DFT results

isolated neutral Pd–Hf atom pair, lowest-energy state found, ratio of the interatomic potential to the unscreened nuclear repulsion; scalar-relativistic r2SCAN (remark: not checked against measurements); screening function (0.35 Å apart) 0.0804; screening function (0.4 Å apart) 0.0627; screening function (0.45 Å apart) 0.0490; screening function (0.5 Å apart) 0.0382; screening function (0.6 Å apart) 0.0244; screening function (0.7 Å apart) 0.0161
conversion of adsorbed AlH3Cl and adsorbed Rh(CO)2 into adsorbed RhH(CO)2 and adsorbed AlH2Cl on Al/Rh-terminated RhAl(110); RPBE//rev-vdW-DF2 (remark: this method puts whole depositions too far uphill); reaction energy (each species adsorbed separately) -0.28 eV
gas-phase ion-pair formation e⁻ + CH2C≡CH → CHCCH⁺ + H⁻ + e⁻, parent molecule: propargyl radical; ωB97M-V//ωB97X-D3(BJ) (remark: not checked against measurements); thermochemical threshold energy at 0 K 12.29 eV
aqueous cleavage of the Si-Si bond of Si(SiH3)(PH2)(OH)-SiH3 (a cluster model of silicon with phosphorus) by HF, 3 extra explicit H2O, [etchant] = 1 M, associative pathway; r2SCAN-D4/SMD//B3LYP-D4 (remark: this method missed its lab check); Gibbs energy of the reactant complex relative to the separated reactants (25 °C) 20.2 kJ/mol; Gibbs energy of the first transition state relative to the separated reactants (Si-F forms and 2 H transfers, 25 °C) 53.0 kJ/mol; Gibbs energy of the intermediate relative to the separated reactants (adduct, 25 °C) 43.8 kJ/mol; Gibbs energy of the second transition state relative to the separated reactants (Si-Si breaks and 2 H transfers, 25 °C) 93.5 kJ/mol; Gibbs energy of the product complex relative to the separated reactants (25 °C) -82.9 kJ/mol
first intermediate in the aqueous cleavage of the Ge-F bond of Ge(OH)3-F by H2O2 (keeping its O-O bond), 3 further explicit waters, etchant at 1 mol/L, associative path; at this point: adduct; B3LYP-D4/C-PCM; Ge-F distance (bond to the leaving group) 1.804 Å
SnFCl2⁻ formation by electron attachment to gas-phase SnF2Cl2 with loss of a neutral fluorine atom; CCSD(T)//ωB97X-D3(BJ) (remark: not checked against measurements); thermochemical threshold energy at 0 K 0.57 eV
gaseous Ir(guan)3, guan: N,N'-diisopropyl-2-dimethylamidoguanidinato; PBE0-D3(BJ); shortest Ir-N distance (centre to ligand) 2.072 Å; longest Ir-N distance (centre to ligand) 2.106 Å; intrinsic atomic orbital charge on the central Ir 0.97 e; Bader charge on the central Ir 1.26 e
an O vacancy in amorphous Ga-Zn oxide (Ga:Zn = 1:5), 150-atom sample no. 5; HSE06 (relaxed in HSE06) (remark: a learned potential made the glass; not checked against measurements); long-range migration barrier from the deepest site (charge +2) 1.53 eV